Computed values

r2SCAN+rVV10 gives ZrTe (space group No. 129) an avg. Bader vol. (Zr) of 17.6 Å^3 and an avg. Bader vol. (Te) of 32.9 Å^3. r²SCAN gives Mg4PdPt (space group No. 12) a colour parameter L* of 82, a color coordinate a* of 2, a b* (CIELAB color) of 4 and a C* (CIELAB color) of 5. r2SCAN+rVV10 gives KPtPaTe3 (space group Cmcm) an electron effective mass me* along the a direction of 6.4 m0. r²SCAN gives AgMnSeF2 (space group P4/mmm) a visible light transmittance of a 10 nm film of 95 %, a width of the energy range where the principal components of Re ε differ in sign of 0.42 eV and a mean imaginary dielectric constant ε₂ due to interband transitions at wavelengths of 800 to 2500 nm of 2.8.